Computed values

Q: What does r²SCAN give for Ca2Ni2Zn [Immm]?
A: The elastic constant (C44) is 26.4 GPa, the elastic constant (C55) is 26.0 GPa and the elastic constant (C66) is 45.5 GPa.

Task: estimate the r²SCAN result for SrAgGa2Si [Imm2].
Answer: elastic constant (C44) 38.0 GPa, elastic constant (C55) 49.1 GPa and elastic constant (C66) 34.9 GPa

Q: What does r²SCAN give for Y5Ir [C2/m]?
A: The elastic constant (C11) is 90.3 GPa, the elastic constant (C12) is 31.5 GPa, the elastic constant (C13) is 19.4 GPa, the elastic constant (C22) is 115 GPa, the elastic constant (C23) is 34.4 GPa and the elastic constant (C33) is 74.4 GPa.

Q: What does r²SCAN give for Fe3Co2Al3 [R3m]?
A: The elastic constant (C11) is 344 GPa, the elastic constant (C12) is 87.8 GPa, the elastic constant (C13) is 67.9 GPa, the elastic constant (C33) is 342 GPa, the elastic constant (C44) is 58.8 GPa and the elastic constant (C14) is -45.6 GPa.